compound  case  method  remark  result
non-crystalline InGaZnO$_{4}$  Zn atom (bonded to 4 O; 2.79 Å from the defect) at interstitial H (charge -1; as a hydroxyl; nearest metals Zn at 2.3 Å, Ga at 2.5 Å, Zn at 2.8 Å, Ga at 2.9 Å and Ga at 3.2 Å)  HSE06 on r2SCAN geometries  such values missed their lab check; a learned potential made the glass; it may ionize in a larger cell; metals trap two of the electrons, and in HSE06 such forms are almost never as stable as charge +1; includes a lasting rearrangement of the glass  QCC C_Q for Zn-67 -19.2 MHz
tetragonal PbTiO$_{3}$:Fe (Fe_Ti at a head-to-tail 90° DW, wall plane (101))  charge -1, defect at (0.5, 0.5, 0.5) of the non-polar parent's cell, one defect per 89 Å² of wall  r2SCAN+rVV10  not checked against measurements; a lower bound  pristine-wall migration barrier for the same area of wall 0.043 eV